Computed values

According to HSE06 on r2SCAN geometries, a Ga atom (bonded to 4 O; 3.50 Å from the defect) at interstitial H (charge -1; as a hydroxyl; nearest metals Ga at 2.4 Å, Zn at 2.5 Å, Zn at 2.5 Å, Zn at 2.9 Å and Ga at 3.1 Å) in a-InGaZnO4 (low density, 5.53 g/cc) (remark: such values missed their lab check; a learned potential made the glass; it may ionize in a larger cell; metals trap two of the electrons, and in HSE06 such forms are almost never as stable as charge +1; includes a lasting rearrangement of the glass) has a quadrupole coupling C_Q of ⁷¹Ga of 16.5 MHz.